Calculated properties

Calculations on Al11 N1 O15 (P1) with r²SCAN yield a RI for light linearly polarised in the direction θ = 52° (from z), φ = −174° (from x) of 1.746, a RI for light linearly polarised in the direction θ = 50° (from z), φ = −41° (from x) of 1.756 and a RI for light linearly polarised in the direction θ = 64° (from z), φ = 73° (from x) of 1.759.
Calculations on marinite Li2Co(SO4)2 with r²SCAN+U yield a max. phonon frequency of 1250 1/cm, a mean vibrational frequency of 501 1/cm, a Debye temperature ΘD based on the mean phonon frequency ⟨ω⟩ of 960 K, a largest gap in the vibrational density of states (VDOS) of 330 1/cm, a zero-point energy of 93.1 meV per atom and a cV(298 K) of 0.791 J g⁻¹ K⁻¹.
With r²SCAN+U, we obtain for NiIrSbO6 (P42nm) (at 300 K) a median free path of the heat carriers of 120 nm, a median phonon group velocity (heat-carrying modes) of 3.4 km s⁻¹ and a median relaxation time of heat-carrying phonons of 30 ps.
Calculations on N1 Sb1 Sr4 Te1 (Cmcm) (at T = 600 K) with r²SCAN+rVV10 yield a cubic-to-harmonic force ratio in percent at classical thermal displacements of 24, a percentage share of four-phonon interactions in the scattering of heat-conducting phonons of 20 and a percentage contribution of tunneling to thermal conductivity of 17.